Rh5BeAl4 in P4/mmm / PBEsol+DMFT at 600 K with a fixed double counting / magnetic-ion character at the poorer band edge in DMFT, set to 0 if gapless or if a wide band determines the gap 0.00 %